Calculated properties

Calculations on Rb4OICl in Cmcm with r²SCAN+rVV10 yield an electrons per atom (filled shells, Rb 4p) of 6.0, a band centre from the valence band top (filled shells, Rb 4p) of -11.90 eV, an electrons per atom (filled shells, O 2p) of 5.4, a band centre from the valence band top (filled shells, O 2p) of -0.60 eV, an electrons per atom (filled shells, I 5p) of 5.7 and a band centre from the valence band top (filled shells, I 5p) of -3.90 eV. Calculations on Ti9O2N4 in P-3c1 with r2SCAN yield an electrons per atom (filled shells, Ti 3d) of 2.7, a band centre from the Fermi level (filled shells, Ti 3d) of -2.44 eV, an electrons per atom (filled shells, O 2p) of 4.9, a band centre from the Fermi level (filled shells, O 2p) of -7.44 eV, an electrons per atom (filled shells, N 2p) of 4.1 and a band centre from the Fermi level (filled shells, N 2p) of -5.37 eV. With r2SCAN, we obtain for DyZn5 in P6/mmm an electrons per atom (filled shells, Dy 5d) of 3.0, a band centre from the Fermi level (filled shells, Dy 5d) of -2.26 eV, an electrons per atom (filled shells, Zn 3d) of 10 and a band centre from the Fermi level (filled shells, Zn 3d) of -7.77 eV. Calculations on Li2ZrSe3 in C2/m with r2SCAN yield an electrons per atom (filled shells, Zr 4d) of 2.6, an electrons per atom (filled shells, Se 4p) of 4.9 and a band centre from the valence band top (filled shells, Se 4p) of -2.15 eV. Calculations on KHSe3 in P-1 with r²SCAN+rVV10 yield an electrons per atom (filled shells, K 3p) of 6.0, a band centre from the valence band top (filled shells, K 3p) of -13.48 eV, an electrons per atom (filled shells, H 1s) of 0.7, a band centre from the valence band top (filled shells, H 1s) of -5.64 eV, an electrons per atom (filled shells, Se 4p) of 4.4 and a band centre from the valence band top (filled shells, Se 4p) of -2.75 eV. With r2SCAN, we obtain for Sr5V3O12F in P63/m an electrons per atom (filled shells, V 3d) of 3.0, a band centre from the valence band top (filled shells, V 3d) of -2.61 eV, an electrons per atom (filled shells, O 2p) of 5.0, a band centre from the valence band top (filled shells, O 2p) of -1.51 eV, an electrons per atom (filled shells, F 2p) of 5.8 and a band centre from the valence band top (filled shells, F 2p) of -2.29 eV. Calculations on Na2Si3O7 in P21/c with r2SCAN yield an electrons per atom (filled shells, Si 3p) of 0.9, a band centre from the valence band top (filled shells, Si 3p) of -4.81 eV, an electrons per atom (filled shells, O 2p) of 5.2 and a band centre from the valence band top (filled shells, O 2p) of -2.84 eV. With r²SCAN+U, we obtain for Na2AgCuCl5 in Cmc21 an electrons per atom (filled shells, Ag 4d) of 9.8, a band centre from the Fermi level (filled shells, Ag 4d) of -2.45 eV, an electrons per atom (filled shells, Cu 3d) of 9.5, a band centre from the Fermi level (filled shells, Cu 3d) of -3.04 eV, an electrons per atom (filled shells, Cl 3p) of 5.6 and a band centre from the Fermi level (filled shells, Cl 3p) of -2.70 eV. With r2SCAN, we obtain for Ce6Mg23C in Fm-3m an electrons per atom (filled shells, Ce 5d) of 2.7, a band centre from the Fermi level (filled shells, Ce 5d) of -1.31 eV, an electrons per atom (filled shells, Ce 4f) of 1.1, a band centre from the Fermi level (filled shells, Ce 4f) of -0.46 eV, an electrons per atom (filled shells, C 2p) of 3.1 and a band centre from the Fermi level (filled shells, C 2p) of -1.98 eV. With r2SCAN, we obtain for Ca2CuN in Cmcm an electrons per atom (filled shells, Cu 3d) of 9.9, a band centre from the Fermi level (filled shells, Cu 3d) of -2.57 eV, an electrons per atom (filled shells, N 2p) of 4.8 and a band centre from the Fermi level (filled shells, N 2p) of -1.63 eV. Calculations on K2CaI4 in Pbam with r²SCAN+rVV10 yield an electrons per atom (filled shells, K 3p) of 6.0, a band centre from the valence band top (filled shells, K 3p) of -12.58 eV, an electrons per atom (filled shells, I 5p) of 5.7 and a band centre from the valence band top (filled shells, I 5p) of -1.02 eV. Calculations on Ba5Ru3O12 in Pnma with r2SCAN yield an electrons per atom (filled shells, Ba 5p) of 5.9, a band centre from the valence band top (filled shells, Ba 5p) of -12.27 eV, an electrons per atom (filled shells, Ru 4d) of 5.7, a band centre from the valence band top (filled shells, Ru 4d) of -4.64 eV, an electrons per atom (filled shells, O 2p) of 5.0 and a band centre from the valence band top (filled shells, O 2p) of -3.60 eV.